Task: estimate the r2SCAN with HSE06's shift result for non-crystalline Ti0.71Bi0.29Ox (remark: a learned potential made the glass).
Answer: computed optical gap E_opt from Tauc extrapolation 3.65 eV and real part of the refractive index at 633 nm 2.443

Q: What does r2SCAN+rVV10 give for non-crystalline P–Se–S (5 at.% P, 55 at.% Se and 40 at.% S) (remark: a learned potential made the glass)?
A: The density (d) is 3.212 g/cc, the modulus of elasticity in tension is 9.64 GPa, the average coordination number is 2.05, the mean nearest-neighbour bond distance is 2.228 Å and the E_form is 0.0821 eV atom⁻¹.

Q: What does DFT (r2SCAN) give for non-crystalline Si0.54La0.4Ti0.06Ox (remark: a learned potential made the glass)?
A: The DC dielectric constant is 12.5.

Task: estimate the r2SCAN with HSE06's shift result for non-crystalline titanium silicon oxide (Si/(Ti+Si) = 0.12) (remark: a learned potential made the glass).
Answer: computed optical gap E_opt from Tauc extrapolation 3.99 eV and real part of the refractive index at 633 nm 2.327